Calculations on HfO₂ (polar orthorhombic Pca2₁) doped with Gd on 6.25% of the cation sublattice and charge-balanced by vacancies on 1.56% of O sites ((111) film at +1% biaxial strain, one quasi-random Hf30Gd2O63 cell, uniform polarization reversal with the polar and spacer layers swapping roles) with r²SCAN+rVV10 (remark: this method missed its lab check; another path to the same state is lower; real films switch at far lower fields) yield a forward intrinsic coercive field (maximum-slope estimate from the switching path) of 15.5 MV/cm and an ideal coercive field from the steepest point of the switching energy profile, backward of 13.4 MV/cm.
Calculations on polar orthorhombic (Pca21) ZrO2 with Sn on 6.25% of the cation sites ((111) film at +2% biaxial strain, one quasi-random Zr30Sn2O64 cell, uniform polarization reversal through the tetragonal structure) with DFT (PBEsol) (remark: the same calculation in r2SCAN+rVV10 missed its lab check; real films switch at far lower fields) yield a forward intrinsic coercive field (maximum-slope estimate from the switching path) of 7.0 MV/cm and an ideal coercive field from the steepest point of the switching energy profile, backward of 7.3 MV/cm.
With r²SCAN+rVV10, we obtain for Hf₀.₂₅Zr₀.₇₅O₂ (polar orthorhombic Pca2₁) doped with Al on 6.25% of the cation sublattice and charge-balanced by vacancies on 1.56% of O sites (stress-free, one quasi-random Zr23Hf7Al2O63 cell, uniform polarization reversal with the polar and spacer layers swapping roles) (remark: this method missed its lab check; real films switch at far lower fields) a forward intrinsic coercive field (maximum-slope estimate from the switching path) of 6.5 MV/cm and an ideal coercive field from the steepest point of the switching energy profile, backward of 3.6 MV/cm.
Calculations on wurtzite GaN containing 16.7 at.% indium relative to total cations ((0001) film at 0% biaxial strain, one quasi-random Ga40In8N48 cell, uniform polarization reversal through the layered hexagonal structure) with DFT (LDA) (remark: the same calculation in r2SCAN+rVV10 missed its lab check; real films switch at far lower fields) yield a forward intrinsic coercive field (maximum-slope estimate from the switching path) of 44.9 MV/cm and an ideal coercive field from the steepest point of the switching energy profile, backward of 44.8 MV/cm.
Calculations on Hf₀.₂₅Zr₀.₇₅O₂ (polar orthorhombic Pca2₁) doped with Ca on 3.12% of the cation sublattice and charge-balanced by vacancies on 1.56% of O sites (stress-free, one quasi-random Zr24Hf7CaO63 cell, uniform polarization reversal with the polar and spacer layers swapping roles) with DFT (r2SCAN) (remark: the same calculation in r2SCAN+rVV10 missed its lab check; real films switch at far lower fields) yield a forward intrinsic coercive field (maximum-slope estimate from the switching path) of 9.5 MV/cm and an ideal coercive field from the steepest point of the switching energy profile, backward of 8.7 MV/cm.
Calculations on polar orthorhombic (Pca21) ZrO₂ with La on 12.5% of the cation sites and Mo on 6.25% of the cation sites (stress-free, one quasi-random Zr26La4Mo2O64 cell, uniform polarization reversal through the tetragonal structure) with DFT (LDA) (remark: the same calculation in r2SCAN+rVV10 missed its lab check; probably an upper bound; the tetragonal structure is distorted; real films switch at far lower fields) yield a forward intrinsic coercive field (maximum-slope estimate from the switching path) of 9.5 MV/cm and an ideal coercive field from the steepest point of the switching energy profile, backward of 12.4 MV/cm.
With DFT (LDA), we obtain for polar orthorhombic (Pca21) HfO₂ with Sc on 9.38% of the cation sites and V on 9.38% of the cation sites (stress-free, one quasi-random Hf26Sc3V3O64 cell, uniform polarization reversal with oxygen crossing the cation planes, through Pbcm) (remark: the same calculation in r2SCAN+rVV10 missed its lab check; real films switch at far lower fields) a forward intrinsic coercive field (maximum-slope estimate from the switching path) of 15.0 MV/cm and an ideal coercive field from the steepest point of the switching energy profile, backward of 11.0 MV/cm.
With DFT (r2SCAN), we obtain for HfO₂ (Pca2₁) doped with Ti at 6.25% of the cation sublattice ((001) film at +2% biaxial strain, one quasi-random Hf30Ti2O64 cell, uniform polarization reversal with oxygen crossing the cation planes, through Pbcm) (remark: the same calculation in r2SCAN+rVV10 missed its lab check; real films switch at far lower fields) a forward intrinsic coercive field (maximum-slope estimate from the switching path) of 17.4 MV/cm and an ideal coercive field from the steepest point of the switching energy profile, backward of 17.3 MV/cm.